First-principles data

When P on the Al site at the coincidence interface between Al3Sc(111) and Ta-terminated TaN(0001) in the WC structure (A = 0.87 nm² per solute, coincidence lattice of 1:4 surface meshes, azimuthal rotation 0°, TaN strained by -1.6% and -1.6%) is calculated with DFT-r2SCAN (remark: not checked against measurements; an idealized interface, with no sites tried inside the TaN; the host has moments that may be an artifact; the conductor would break within itself first), the E_seg^surf for solute left on TaN after separation (reference: substitutional site in bulk Al3Sc, negative if bound) is -1.82 eV.